r2SCAN on HSE06 geometries run on 4H-SiC, Cl substituting for C next to P substituting for Si, 4H polytype, charge +1, spin 1/2, on the hexagonal site of C and the hexagonal site of Si, about Cs symmetry, nucleus: P with 3 C at 1.81 Å and 3 Si at 2.47 Å, part of the defect, 4.25 Å from the atom with the most spin finished: site spin magnetisation (Voronoi-cell integration) = 0.000 electrons